Crystal; Space group; Case; Method; Remark; Result
In3Te4; R-3m; Zn substituting for In (site 1 of 2), 1 in 12; rVV10; doubtful; density of states within about 0.4 eV of the Fermi level 0.345 states/eV per atom
FeCo₂Ni₂; I4mm; Ru incorporated on the Co sublattice (next to 8 Co and 4 Fe), substituted fraction x = 1/18; r2SCAN+rVV10; -; "density of states within about 0.4 eV of the Fermi level 0.861 states/eV per atom; spin polarisation near the Fermi level -64.76 %; net spin moment of the cell 69.89 μB; largest spin moment on one atom 2.950 μB"
Ti₂MoAl; P4/mmm; neutral antisite Al on the Ti sublattice, supercell size: 32 atoms; GGA-PBEsol; -; density of states within about 0.4 eV of the Fermi level 0.723 states/eV per atom
YZr₄N₄; I4/m; O incorporated on the N sublattice, substituted fraction x = 1/16; r2SCAN+D3(BJ); -; density of states within about 0.4 eV of the Fermi level 0.343 states/eV per atom
Mg₄Ta₃MnN₈; R3̄m; P incorporated on the N sublattice (next to 3 Mg and 3 Ta), substituted fraction x = 1/16; HSE; -; "density of states within about 0.4 eV of the Fermi level 0.143 states/eV per atom; spin polarisation near the Fermi level -1.69 %; net spin moment of the cell 9.477 μB; largest spin moment on one atom 4.308 μB"
AgCu₂In₄; Fmm2; -; r²SCAN; -; density of states within about 0.4 eV of the Fermi level 0.367 states/eV per atom
Rh₆B₂Sn₃Bi₂; P6̄2m; Pd incorporated on the Rh sublattice, substituted fraction x = 1/12; GGA-PBEsol; -; density of states within about 0.4 eV of the Fermi level 0.442 states/eV per atom
Ca2Au9Sn; C2/m; Cd substituting for Au (6-fold site), 1 in 27; HSEsol; doubtful: the cells may differ in a second way, such as a distortion that only some of them made, so their differences needn't come from the stated change; density of states within about 0.4 eV of the Fermi level 0.298 states/eV per atom
Ca₃Cu₂Zn₂Sb₄; P3̄m1; -; DFT-LDA; -; density of states within about 0.4 eV of the Fermi level 0.114 states/eV per atom
YPd₄Au₃; Pmma; Fe incorporated on the Pd sublattice (site 1 of 2), substituted fraction x = 1/16; HSE; -; "density of states within about 0.4 eV of the Fermi level 0.258 states/eV per atom; spin polarisation near the Fermi level -5.99 %; net spin moment of the cell 3.744 μB; largest spin moment on one atom 3.596 μB"
Zn₃Ga₅; R3̄m; neutral Ga monovacancy (next to 6 Ga), supercell size: 32 atoms; HSE; -; density of states within about 0.4 eV of the Fermi level 0.304 states/eV per atom
V₂CS; R3̄m; neutral C monovacancy, supercell size: 28 atoms; GGA-PBEsol; -; density of states within about 0.4 eV of the Fermi level 0.727 states/eV per atom
Zr3Pd2Zn7; C2/m; Y substituting for Zr (15-fold site), 1 in 9; r²SCAN; -; density of states within about 0.4 eV of the Fermi level 0.735 states/eV per atom
α-iron(II) molybdate; -; Co incorporated on the Fe sublattice (site 1 of 2), substituted fraction x = 1/4; HSE; -; "density of states within about 0.4 eV of the Fermi level 0.000 states/eV per atom; net spin moment of the cell 15 μB; largest spin moment on one atom 3.596 μB"
Nb3Hg2; I4/mmm; -; HISS; -; density of states within about 0.4 eV of the Fermi level 0.384 states/eV per atom
ordered La₄As₂.₅P₀.₅; I4̄; -; r²SCAN; -; density of states within about 0.4 eV of the Fermi level 0.840 states/eV per atom